We ran G0W0@r2SCAN on Nb4H3Se2S6 (No. 194) (start: r²SCAN) and found that its G0W0 quasiparticle weight at the Fermi level (r2SCAN starting point) is 0.678, its G0W0/r2SCAN relative band narrowing at E_F is -19 % and its occupied band width W_occ (G0W0 starting from r²SCAN) is 5.67 eV.